Computed values

Ru(0001) with a quarter monolayer of atomic oxygen adsorbed at hcp hollows in a (2×2) arrangement, C atom (bonded to H and 2 C) of intact adsorbed hexafluoroacetylacetone (enol), coverage = 0.99/nm2 / r²SCAN on r²SCAN+rVV10 geometries / net Bader charge of the carbon atom in the ground state: -0.01 e / Bader atomic charge q(C) in the core-hole final state, hole charge counted: -1.23 e / Bader electron gain ΔN of the adsorbate in response to core ionization (overestimates the transferred charge): 0.65
a 5-atom Mo cluster on TiN(111), with a full layer of NH in the places of the next N, lowest heaped or upright form / r²SCAN+rVV10 (remark: an idealized termination) / minimum Mo–Mo distance within the cluster: 2.17 angstrom / min. distance to a surface nitrogen atom: 2.08 angstrom / Bader net charge on the supported cluster (positive = electron-deficient): 2.02 e / total Hirshfeld spin moment of the cluster: 0.0 μB / binding energy of the cluster to the surface, relative to the free cluster in the same frozen geometry (positive if bound): 7.15 eV
amorphous InGaZnO4 of low density (5.24 g/cm³), Ga atom (bonded to 4 O; 3.91 Å from the defect) at interstitial H (charge +1; as a hydroxyl; nearest metals In at 2.6 Å, Zn at 2.7 Å, Zn at 2.7 Å, Zn at 2.7 Å and Ga at 3.3 Å) / LAK on r²SCAN geometries (remark: such values missed their lab check; a learned potential made the glass) / ⁷¹Ga C_Q: 13.7 MHz
bare TiN(100) versus amorphous SiO2 with 4.1 OH per nm², initial uptake of MoOCl4 after the inhibitor pyridine (100 Pa; a full layer wherever it stays), precursor at 10 Pa / transition-state theory on rev-vdW-DF2//r²SCAN+rVV10 (no better than guessing on published processes) (remark: this method missed its lab check on sticking probabilities; first steps on ideal surfaces, not a film's selectivity; one patch of a glass that a learned potential made; the slab has a lower form; this approach missed its lab check on selectivity; uptake on TiN(100) may be too high) / log₁₀ of the uptake selectivity ratio, TiN(100) over SiO2, at 250 °C: 2.3 / log₁₀ of the uptake selectivity ratio, TiN(100) over SiO2, at 550 °C: 3.2
hydroxylated rutile SnO2(110), with 4.7 terminal OH and 4.7 bridging OH per nm², band of the O-H stretch of weakly hydrogen-bonded OH bonded to Sn (6 modes per cell), 1.3 nm² per periodic cell / r²SCAN+rVV10 (remark: such values missed their lab check in r2SCAN+rVV10) / intensity-weighted band center in the harmonic approximation: 3699 1/cm / harmonic frequency of the deuterated isotopologue (D replacing H): 2693 1/cm
bare (100)-oriented Si0.5Ge0.5 surface reconstructed into a p(2×2) pattern of tilted dimers, reaction SiH2Cl2 → SiH2Cl* + Cl*, supercell area 1.22 nm², p_gas = 10 Pa / transition-state theory on r²SCAN+rVV10 (remark: this method missed its lab check on sticking probabilities; a by-product's leaving isn't counted; a lower path may exist; a lower, reacted state exists; one random arrangement of the alloy; the product can fall back, so it assumes a further step that takes 1 s) / log10(r_net / s⁻¹) per site at 150 °C, competing reactions neglected: 2.6 / log10(r_net / s⁻¹) per site at 250 °C, competing reactions neglected: 2.1 / log10(r_net / s⁻¹) per site at 350 °C, competing reactions neglected: 1.6 / log10(r_net / s⁻¹) per site at 450 °C, competing reactions neglected: 0.4
gaseous PtI2, name: platinum diiodide / r²SCAN-D4//ωB97X-D3(BJ) (remark: not checked against measurements; the ion may have a lower form) / AIE: 9.32 eV
molybdenum in No. 229, freestanding (100) thin film (t = 1.1 nm), 7 atomic planes, ordered array of 10.1 N adatoms per nm² on the upper surface / RPBE on rescaled r²SCAN geometries / N(EF) per atom of the conductor: 0.912 states/(eV atom)
gaseous Mg(NMe2), name: (dimethylamido)magnesium / CCSD(T)//ωB97X-D3(BJ) (remark: not checked against measurements) / IE_v: 7.06 eV / vertical electron affinity: 1.12 eV / adiabatic electron affinity Eea: 1.21 eV / vertical electron detachment energy of the anion: 1.25 eV
rocksalt-structured GaN with 6.25% of its cation sites taken by Zn and 2.08% by Mo, zero stress, one Ga44Zn3MoN48 special quasirandom structure (SQS) / HSE06 on r²SCAN+rVV10 geometries (remark: not checked against measurements) / valence band offset relative to the wurtzite phase (anion-aligned): -0.09 eV / conduction band edge position relative to the wurtzite conduction band edge, aligned at the anions: -0.03 eV
the reaction Al(CH3)3* → Al(CH3)2* + CH3* on Al/Ni-terminated NiAl(110) precovered with 3.7 (Cp) per nm², 1.64 nm² cell / harmonic transition-state theory on rev-vdW-DF2 (remark: this method missed its lab check on clean surfaces' barriers; it may split as it lands; the barrier may be too high, as the path starts above the reactants' lowest state; the saddle has no imaginary mode on a rigid slab; the saddle is mainly another motion than the bond's breaking; may be too fast, as any rise to the separated fragments isn't counted) / base-10 logarithm of the forward reaction rate constant in s⁻¹ at 200 °C: -3.4 / base-10 logarithm of the forward reaction rate constant in s⁻¹ at 300 °C: -1.0 / base-10 logarithm of the forward reaction rate constant in s⁻¹ at 400 °C: 0.6
gas-phase dissociation SiMe(NH2)2⁻ → SiMe(NH2) + NH2⁻ / ωB97M-V//ωB97X-D3(BJ) (remark: not checked against measurements) / dissociation energy D_0: 2.84 eV
tantalum interstitial in amorphous MoN, relaxation started from the biggest holes in the network, averaged over sites / r2SCAN (remark: a learned potential made the glass) / net atomic charge of Ta at its resting site from Bader analysis: 2.13 e / VB(Ta), relaxed site: 11.2 Å³ / magnetic moment of Ta at rest (not at a saddle point): 0.0 μB / nearest-neighbor distance of Ta in the relaxed structure: 2.01 angstrom
Al-substituted polar orthorhombic ZrO2 with Al on 6.25% of cation sites and 1.56% of the O sites vacant to compensate it, -1% biaxially strained (111) film, disorder represented by a single Zr30Al2O63 SQS, concerted polarization flip via Pbcm as the oxygens pass between cations from one side of their plane to the other / r²SCAN+rVV10 (remark: the polar phase is strongly distorted) / transition-state cell volume normalized per cation site: 32.65 Å³ / calculated band gap (at the transition state): 3.8 eV
BN in F-43m, interstitial P, charge +1 / HSE06 / nearest-neighbor P–B distance: 1.88 angstrom / k_stretch(P–B) for the nearest B: 13.8 eV/Å²
the gas-phase dissociation VO(NH2) → VO + NH2 / PBE0-D3(BJ)//ωB97X-D3(BJ) (remark: not checked against measurements) / D_0: 3.16 eV
nickel disilicide (1 3 2), unreconstructed fluorite lattice, miscut from (111), terraces capped by a whole Si-Ni-Si triple layer, third most favourable edge in PBEsol with chemical potentials halfway between their limits, 4-coordinate Ni as the most undercoordinated atom, 1 Si atom missing per repeat compared with the bulk and terraces / PBEsol (remark: not checked against measurements) / workfunction: 4.6 eV
gaseous SiFBrI2, name: bromofluorodiiodosilane / CCSD(T)//ωB97X-D3(BJ) (remark: not checked against measurements) / vertical electron affinity: 0.16 eV / adiabatic electron affinity Eea: 1.45 eV / vertical electron detachment energy of the anion: 2.60 eV
LiPd in No. 187 / PBEsol (remark: not checked against measurements) / ρλ along the a axis at constant λ: 7.68 ×10⁻¹⁶ Ω m² / product of bulk resistivity and electron mean free path for current along c, with constant mean free path: 31.9 ×10⁻¹⁶ Ω m² / orientation-averaged ρ₀λ figure of merit in the constant-mean-free-path approximation: 10.3 ×10⁻¹⁶ Ω m²
bare copper(111), reaction Ta(NMe2)5 → C10H29N5Ta* + H* (by C-H scission; Ta(NMe2)5 = pentakis(dimethylamido)tantalum), in-plane cell area 0.88 nm² / r²SCAN+rVV10 (remark: crowded by its periodic images) / Bader net atomic charge of the reacting Cu at the saddle point: 0.05 e / Bader net atomic charge of the reacting C at the saddle point: 0.57 e / Bader net atomic charge of the reacting H at the saddle point: -0.25 e
bare tungsten(110), H2 adsorbed on a full inhibitor layer of benzaldehyde (bound by benzaldehyde → C7H5O* + ½ H2; 2.0 per nm²), in-plane cell area 1.48 nm² / r²SCAN+rVV10 / shift in the slab cell's dipole moment caused by adsorption (positive end towards vacuum counted as positive): 0.03 e Å / ΔΦ: -0.04 eV / ZPE correction to the adsorption energy: 0.05 eV / harmonic-limit adsorption entropy at 250 °C, 1 bar: -75 J/(mol K)
C at the Σ3 symmetric tilt boundary with (111) boundary plane and [1-10] tilt axis in fcc Rh, on a Rh site at a distance of 3.3 Å from the grain boundary plane, 1 solute atom per 0.75 nm² of boundary / r2SCAN (remark: this method missed its lab check; the solute relaxes over 1 Å off that site) / energy change on moving the solute from an interstitial site in bulk Rh to the segregation site: 1.19 eV
reaction TaCp(CO)4* + H* → Ta(CO)4* + CpH* on Si-terminated TaSi2(10-12) / harmonic transition-state theory on optB88-vdW//rev-vdW-DF2 (remark: the same calculation in rev-vdW-DF2 missed its lab check on barriers; the surface itself rearranges; a lower path, on which other bonds change too, may exist; DFT didn't follow the whole path) / log10 of the forward rate constant in s⁻¹ at 200 °C, per site at unit coverages: -3.1 / log10 of the forward rate constant in s⁻¹ at 300 °C, per site at unit coverages: -0.2 / log10 of the forward rate constant in s⁻¹ at 400 °C, per site at unit coverages: 1.8 / log10 of the reverse rate coefficient in s⁻¹ per surface site at 300 °C, for unit coverages of the reacting species: -5.0
Ge–O bond-breaking reaction in acid hydrolysis of SiGe oxide with H3O⁺(aq), modeled by the Ge(OH)3-OSi(OH)3 cluster, 3 additional explicit water molecules, 1 M etchant, associative mechanism / ωB97M-V/C-PCM//B3LYP-D4 (remark: this method missed its lab check; the change with temperature is unreliable; probably too high, as the hydronium must stay beside the bond) / log10 of the Eyring rate constant per bond (s⁻¹) at 80 °C and 1 M etchant: 0.1 / log10 of the Eyring rate constant per bond (s⁻¹) at 160 °C and 1 M etchant: 0.2